First-principles data

[r2SCAN] CaPdSn (space group Pnma): wavelength (dip in reflectance) = 560 nm, reflectance (dip in reflectance) = 41 %
[r2SCAN] Sc3RuGaAl2Ge2 (space group Amm2): wavelength (dip in reflectance) = 550 nm, reflectance (dip in reflectance) = 45 %